| compound | case | functional | remark | adsorption energy, negative when adsorption is favourable [eV] |
|---|---|---|---|---|
| Si2H6 on amorphous HfO2 bearing 6.7 nm⁻² F | not dissociated, surface concentration 0.84E14 cm-2 | rev-vdW-DF2//r2SCAN+rVV10 | not checked against measurements; one small patch, and a learned potential made the glass; the surface is metastable, as it has a lower form | -0.54 |